| crystal | symmetry | method | energy of mixing ΔE$_{mix}$ (reference states: BaSrTi$_{2}$O$_{6}$ and BaSrHf$_{2}$O$_{6}$, both in space group Imm2) [meV/atom] |
|---|---|---|---|
| BaSrHfTiO6 | Cm | GGA-PBE | 10.02 |